Pd(110)/CrN(100) junction by r2SCAN+rVV10 -> shortest nearest-neighbour distance across the interface 2.17 Å, interfacial dipole energy 1.24 eV